Computed values

Task: estimate the DFT-PBE result for C at the N position (next to 2 Ta and 4 V) in TaNbVN3 (Amm2) (6.67% C) (remark: doubtful).
Answer: density of electronic states g(E) within roughly 0.4 eV on either side of the Fermi level 0.223 states/eV per atom

Q: What does DFT-r2SCAN give for a neutral S-site vacancy (site 3 of 4) in Nb3SnS8 (Imm2) (24-atom cell)?
A: The density of electronic states g(E) within roughly 0.4 eV on either side of the Fermi level is 0.389 states/eV per atom.

Task: estimate the DFT-PBE result for I at the Te position (next to 3 Nb) in NbWTe4 (P-6m2) (1 in 16).
Answer: density of electronic states g(E) within roughly 0.4 eV on either side of the Fermi level 0.336 states/eV per atom

Q: What does PBE+D3(BJ) give for a neutral S-on-Sn antisite defect in TiSnS4 (P2/m) (24-atom cell)?
A: The density of electronic states g(E) within roughly 0.4 eV on either side of the Fermi level is 0.127 states/eV per atom.

Q: What does r2SCAN+D4 give for CsKBi2O6 (Fm-3m)?
A: The density of electronic states g(E) within roughly 0.4 eV on either side of the Fermi level is 0.302 states/eV per atom.

Q: What does MS2 give for a neutral Ta vacancy in TaWMo2N4 (P2/m) (32-atom cell)?
A: The density of electronic states g(E) within roughly 0.4 eV on either side of the Fermi level is 0.424 states/eV per atom.

Q: What does DFT-PBE give for Sc substituting for Nb (site 1 of 2) in Nb3W3C5 (Cm) (16.7% Sc)?
A: The density of electronic states g(E) within roughly 0.4 eV on either side of the Fermi level is 0.363 states/eV per atom.

Q: What does DFT-PBEsol give for Ag at the Mn position (next to 4 Fe and 4 Mn) in Mn3Fe3Co2 (P-4m2) (1 in 12) (remark: doubtful)?
A: The density of electronic states g(E) within roughly 0.4 eV on either side of the Fermi level is 1.043 states/eV per atom, the DOS spin polarization near E_F is 9.14 %, the total magnetization of the cell is 57.99 Bohr magnetons and the highest spin magnetic moment among all atomic sites is 2.534 Bohr magnetons.

Task: estimate the DFT-r2SCAN result for Ni2CdPb (P-6m2).
Answer: density of electronic states g(E) within roughly 0.4 eV on either side of the Fermi level 0.536 states/eV per atom

Q: What does DFT-PBEsol give for Si at the P position in Y2PCl3 (P4/mmm) (1 in 4) (remark: doubtful)?
A: The density of electronic states g(E) within roughly 0.4 eV on either side of the Fermi level is 0.197 states/eV per atom.

Task: estimate the SCAN result for a neutral Rh-on-Ru antisite defect in RuRhAl (I4mm) (27-atom cell).
Answer: density of electronic states g(E) within roughly 0.4 eV on either side of the Fermi level 1.132 states/eV per atom

Q: What does LDA (VWN) give for Ge substituting for Si in Co2FeSi (Fm-3m) (12.5% Ge) (remark: doubtful)?
A: The density of electronic states g(E) within roughly 0.4 eV on either side of the Fermi level is 0.859 states/eV per atom and the DOS spin polarization near E_F is -48.85 %.